First-principles data

Formula; Case; Theory; Remark; Result
gaseous CF3NO; name: trifluoronitrosomethane; CCSD(T)//ωB97X-D3(BJ); not checked against measurements; "vertical EA 0.69 eV; VDE (anion) 2.34 eV"
gaseous CoH(CO)3; name: tricarbonylhydridocobalt; ωB97M-V//ωB97X-D3(BJ); not checked against measurements; vertical EA 0.95 eV
gaseous CFClBrI; name: bromochlorofluoroiodomethane; CCSD(T)//ωB97X-D3(BJ); not checked against measurements; "vertical EA 0.56 eV; EA (adiabatic) 1.60 eV; VDE (anion) 2.54 eV"
gaseous Mn(MeCp)(CO); name: carbonyl(methylcyclopentadienyl)manganese; ωB97M-V//ωB97X-D3(BJ); "not checked against measurements; spin-contaminated"; "vertical EA 0.29 eV; EA (adiabatic) 0.49 eV; VDE (anion) 0.80 eV"
gaseous FeBr(CO)4; name: bromotetracarbonyliron; B2GP-PLYP-D3(BJ)//ωB97X-D3(BJ); "not checked against measurements; the double hybrid and the other functionals disagree"; "vertical EA 3.12 eV; EA (adiabatic) 3.92 eV; VDE (anion) 4.58 eV"
gaseous TaHCl; name: chlorohydridotantalum; B2GP-PLYP-D3(BJ)//ωB97X-D3(BJ); "not checked against measurements; a ground state's spin is unsure; spin-contaminated"; vertical EA 1.16 eV
gaseous ScI; name: scandium monoiodide; ωB97M-V//ωB97X-D3(BJ); "not checked against measurements; a ground state's spin is unsure; probably a little low, as the bonds to iodine come out too short"; vertical EA 1.23 eV
gaseous InCl2I; name: dichloroiodoindium; CCSD(T)//ωB97X-D3(BJ); "not checked against measurements; probably a little low, as the bonds to iodine come out too short"; "vertical EA 1.13 eV; VDE (anion) 3.30 eV"
gaseous Mo(MeCp)(CO)2(NO); name: dicarbonyl(methylcyclopentadienyl)(nitrosyl)molybdenum; PBE0-D3(BJ)//ωB97X-D3(BJ); not checked against measurements; "vertical EA 0.26 eV; EA (adiabatic) 0.88 eV; VDE (anion) 1.62 eV"
gaseous Ni(NH2)2; name: diamidonickel; ωB97M-V//ωB97X-D3(BJ); not checked against measurements; vertical EA 1.11 eV
gaseous Rh(CO)(NO); name: carbonyl(nitrosyl)rhodium; B2GP-PLYP-D3(BJ)//ωB97X-D3(BJ); "not checked against measurements; spin-contaminated"; vertical EA 0.19 eV
gaseous AsI3; name: arsenic triiodide; ωB97M-V//ωB97X-D3(BJ); "not checked against measurements; probably a little low, as the bonds to iodine come out too short"; "vertical EA 1.26 eV; VDE (anion) 3.43 eV"
gaseous GeFI3; name: fluorotriiodogermane; CCSD(T)//ωB97X-D3(BJ); "not checked against measurements; probably a little low, as the bonds to iodine come out too short"; "vertical EA 1.36 eV; VDE (anion) 3.00 eV"
gaseous SeHI; name: hydridoiodoselenium; r2SCAN-D4//ωB97X-D3(BJ); "not checked against measurements; probably a little low, as the bonds to iodine come out too short"; "vertical EA 0.94 eV; VDE (anion) 2.79 eV"
gaseous CrI; name: chromium monoiodide; PBE0-D3(BJ)//ωB97X-D3(BJ); "not checked against measurements; probably a little low, as the bonds to iodine come out too short"; vertical EA 1.25 eV
gaseous VCl3I; name: trichloroiodovanadium; B2GP-PLYP-D3(BJ)//ωB97X-D3(BJ); "not checked against measurements; probably a little low, as the bonds to iodine come out too short"; vertical EA 3.15 eV
gaseous MnI(CO)4; name: tetracarbonyliodomanganese; ωB97M-V//ωB97X-D3(BJ); "not checked against measurements; probably a little low, as the bonds to iodine come out too short"; "vertical EA 2.01 eV; VDE (anion) 2.55 eV"
gaseous FeO2; name: iron dioxide; CCSD(T)//ωB97X-D3(BJ); "not checked against measurements; a ground state's spin is unsure"; "vertical EA 2.20 eV; EA (adiabatic) 2.48 eV; VDE (anion) 3.30 eV"
gaseous CrO2; name: chromium dioxide; r2SCAN-D4//ωB97X-D3(BJ); not checked against measurements; "vertical EA 2.36 eV; EA (adiabatic) 2.51 eV; VDE (anion) 2.60 eV"
gaseous La(iPrCp)2; name: bis(isopropylcyclopentadienyl)lanthanum; ωB97M-V//ωB97X-D3(BJ); "not checked against measurements; spin-contaminated; not a one-electron transition, so may not be a spectrum's first strong band"; vertical EA 0.25 eV
gaseous FeH2(CO); name: carbonyldihydridoiron; CCSD(T)//ωB97X-D3(BJ); "not checked against measurements; a ground state's spin is unsure; spin-contaminated; not a one-electron transition, so may not be a spectrum's first strong band"; vertical EA 0.99 eV
gaseous BClBr2; name: dibromochloroborane; ωB97M-V//ωB97X-D3(BJ); not checked against measurements; "vertical EA 0.10 eV; EA (adiabatic) 0.67 eV; VDE (anion) 1.77 eV"
gaseous Mo(OAc)2; name: bis(acetato)molybdenum; B2GP-PLYP-D3(BJ)//ωB97X-D3(BJ); "not checked against measurements; spin-contaminated"; vertical EA 0.01 eV
gaseous InF2I; name: difluoroiodoindium; r2SCAN-D4//ωB97X-D3(BJ); "not checked against measurements; probably a little low, as the bonds to iodine come out too short"; "vertical EA 1.32 eV; VDE (anion) 3.32 eV"
gaseous Al(CF3); name: (trifluoromethyl)aluminium; PBE0-D3(BJ)//ωB97X-D3(BJ); not checked against measurements; "vertical EA 0.70 eV; EA (adiabatic) 0.77 eV; VDE (anion) 0.83 eV"
gaseous InBr2I; name: dibromoiodoindium; r2SCAN-D4//ωB97X-D3(BJ); "not checked against measurements; probably a little low, as the bonds to iodine come out too short"; "vertical EA 1.29 eV; VDE (anion) 3.26 eV"
gaseous GeMe2I; name: iododimethylgermanium; CCSD(T)//ωB97X-D3(BJ); "not checked against measurements; probably a little low, as the bonds to iodine come out too short"; "vertical EA 1.42 eV; VDE (anion) 2.82 eV"
gaseous RhBr3; name: rhodium tribromide; B2GP-PLYP-D3(BJ)//ωB97X-D3(BJ); "not checked against measurements; a ground state's spin is unsure; spin-contaminated"; vertical EA 2.70 eV
gaseous NbO2; name: niobium dioxide; ωB97M-V//ωB97X-D3(BJ); "not checked against measurements; spin-contaminated"; "vertical EA 1.71 eV; EA (adiabatic) 1.76 eV; VDE (anion) 1.80 eV"
gaseous Co2(CO)8; name: dicobalt octacarbonyl; ωB97M-V//ωB97X-D3(BJ); "not checked against measurements; the double hybrid and the other functionals disagree"; vertical EA 1.23 eV
gaseous SeI; name: selenium monoiodide; B2GP-PLYP-D3(BJ)//ωB97X-D3(BJ); "not checked against measurements; probably a little low, as the bonds to iodine come out too short"; "vertical EA 2.29 eV; VDE (anion) 2.41 eV"
gaseous TiCl3I; name: trichloroiodotitanium; CCSD(T)//ωB97X-D3(BJ); "not checked against measurements; a large triples correction; probably a little low, as the bonds to iodine come out too short"; "vertical EA 2.29 eV; VDE (anion) 3.09 eV"